First-principles data

- CaNa₂O₁₂P₄ (No. 125), electron transport: HSE06 with spin–orbit coupling highest power factor normalised by the relaxation time at 300 K 3.0 ×10¹⁰ W/(m K² s), highest power factor normalised by the relaxation time at 600 K 8.2 ×10¹⁰ W/(m K² s), highest power factor normalised by the relaxation time at 900 K 16 ×10¹⁰ W/(m K² s)
- Li₄Nb₃O₁₂Ta (No. 146), at 600 K: r2SCAN lattice thermal conductivity along the a axis 2.2 W/m-K, lattice thermal conductivity along the b axis 2.2 W/m-K, lattice thermal conductivity along [001] 2.3 W/m-K
- Au₂Ba₄O₈Sr (No. 139): r2SCAN with spin–orbit coupling intrinsic Seebeck coefficient at 900 K with DOS scattering -876 μV K⁻¹
- Al₂GeLa₆S₁₄ (No. 143): r2SCAN cell volume per atom 23.7 Å³/atom
- AgO₄VZn (No. 82): r2SCAN (remark: signs depend on the cell's orientation) r13^ion 4.14 pm/V, r41^ion 0.89 pm/V, r63^ion 0.15 pm/V, r51^ion 1.70 pm/V
- Mg₂Pt (No. 140): r2SCAN direction-averaged coefficient of linear thermal expansion (CLTE) at 300 K 12.0 ppm/°C, mean CLTE, 300 K to 1000 K 12.8 ppm/°C, direction-averaged linear thermal expansivity at 300 K from a full quasi-harmonic calculation 12.8 ppm/°C, electronic thermal expansion coefficient αel 0.1 ppm/°C, thermodynamic Gruneisen parameter (300 K) 1.30, isochoric temperature derivative of pressure at 300 K 2.7 MPa/K
- BaBi2O4 (C2/m), at 300 K: r2SCAN+rVV10 median speed of the phonons responsible for heat conduction along the hardest heat-flow direction 1.1 km s⁻¹, median relaxation time τ of the heat carriers in the most thermally resistive direction 22 ps
- Ag2MgP2S6 (C2/c): r2SCAN+rVV10 u_rms(P) along a at 298 K 0.087 angstrom, rms displacement u_rms of P along [010] at T = 298 K 0.088 angstrom, 298 K rms displacement ⟨u_c²⟩^(1/2) of phosphorus atoms 0.112 angstrom, u_rms(S) along a at 298 K 0.101 angstrom, rms displacement u_rms of S along [010] at T = 298 K 0.101 angstrom, 298 K rms displacement ⟨u_c²⟩^(1/2) of sulfur atoms 0.128 angstrom
- MgSb₂Te₄ (No. 166), holes: r2SCAN with spin–orbit coupling (remark: The undoped crystal's own electrons and holes change the coefficient by 10 μV/K or more up to 10¹⁸ per cm³ at 600 K and up to 10¹⁹ at 900 K, and the second set's often at heavier doping and lower temperature too. Those values, of which some even have their sign reversed, hang on the gap, and on giving electrons and holes the same relaxation time. r2SCAN usually makes a gap too narrow. HSE06 gives these bands a gap of 0.48 eV) thermopower at 300 K for a doping level of 1e+18 cm⁻³ 338 μV K⁻¹, thermopower at 300 K for a doping level of 1e+19 cm⁻³ 168 μV K⁻¹, thermopower at 300 K for a doping level of 1e+20 cm⁻³ 70 μV K⁻¹, thermopower at 300 K for a doping level of 1e+21 cm⁻³ 67 μV K⁻¹
- Na2AgAs (Cmcm): r2SCAN lattice vibrational free energy at 50 K 23 meV per atom, lattice vibrational free energy at 100 K 17 meV per atom, lattice vibrational free energy at 200 K -8 meV per atom, lattice vibrational free energy at 298 K -44 meV per atom, lattice vibrational free energy at 600 K -199 meV per atom, lattice vibrational free energy at 1000 K -464 meV per atom
- SrZr4(PO4)6 (R-3), electrons: r2SCAN with spin–orbit coupling (remark: The electrons are so heavy that they may hop rather than move in bands, which the calculation assumes) thermopower at 900 K for a doping level of 1e+18 cm⁻³ -806 μV K⁻¹, thermopower at 900 K for a doping level of 1e+19 cm⁻³ -608 μV K⁻¹, thermopower at 900 K for a doping level of 1e+20 cm⁻³ -410 μV K⁻¹, thermopower at 900 K for a doping level of 1e+21 cm⁻³ -212 μV K⁻¹
- Ag₂MgSe₄Sn (No. 82): r2SCAN+rVV10 energy above hull (E_hull) 19 meV per atom, E_coh 3.37 eV per atom, volumetric mass density 5.19 g/cc, E_form (SOC) -0.561 eV per atom
- BiGaMg₂O₆ (No. 146), holes: HSE06 with spin–orbit coupling thermopower at 600 K for a doping level of 1e+18 cm⁻³ 838 μV K⁻¹, thermopower at 600 K for a doping level of 1e+19 cm⁻³ 640 μV K⁻¹, thermopower at 600 K for a doping level of 1e+20 cm⁻³ 442 μV K⁻¹, thermopower at 600 K for a doping level of 1e+21 cm⁻³ 248 μV K⁻¹
- Ca₈Sb₆Sr (No. 148), holes: HSE06 with spin–orbit coupling thermopower at 900 K for a doping level of 1e+18 cm⁻³ 576 μV K⁻¹, thermopower at 900 K for a doping level of 1e+19 cm⁻³ 379 μV K⁻¹, thermopower at 900 K for a doping level of 1e+20 cm⁻³ 194 μV K⁻¹, thermopower at 900 K for a doping level of 1e+21 cm⁻³ 64 μV K⁻¹
- CuO₃Si (No. 51): PBEsol+U (remark: without LO-TO splitting) highest Γ-point phonon frequency 1062 cm⁻¹
- BiFO₃S (No. 11), electron transport: r2SCAN with spin–orbit coupling thermopower at 900 K for a doping level of 1e+18 cm⁻³ -731 μV K⁻¹, thermopower at 900 K for a doping level of 1e+19 cm⁻³ -533 μV K⁻¹, thermopower at 900 K for a doping level of 1e+20 cm⁻³ -336 μV K⁻¹, thermopower at 900 K for a doping level of 1e+21 cm⁻³ -155 μV K⁻¹